Calculated properties

crystal & symmetry & system & method & remark & result \\
\hline
P & Cmce & cleavage on the (010) plane, black-phosphorus-type structure, axes a < c < b, cut between atomic planes 3.22 Å apart & r2SCAN+rVV10 & not checked against measurements & relaxed work of separation (both faces together, in the 1×1 cell) 0.445 J/m²; rigid work of separation (both faces together, unrelaxed) 0.446 J/m²; peak traction (in rigid separation) 2.20 GPa; opening at the peak traction 0.64 Å \\
germanium (Ge) & Fd$\bar{3}$m, No. 227 & cleavage fracture on (111) planes, cleaved between layers 2.46 Å apart, reconstructed surface cell 4.02 × 6.96 Å & r2SCAN & not checked against measurements & relaxed work of separation (both faces together, for the lowest structure found in r2SCAN) 2.26 J/m² \\